DFT results

crystal & space group & system & method & remark & Bader charge of Zr (ground state) [e] & change in the Bader charge of Zr (from the perfect crystal) [e] \\
\hline
monoclinic ZrO2 & P21/c & Cr on Zr's site, charge +2, atom: Zr with 7 O at 1.98 to 2.86 Å, 4.2 Å from the defect & DFT-r2SCAN & metastable, as the same atoms form a lower defect; the ground state's spin is unsure & 2.63 & -0.03 \\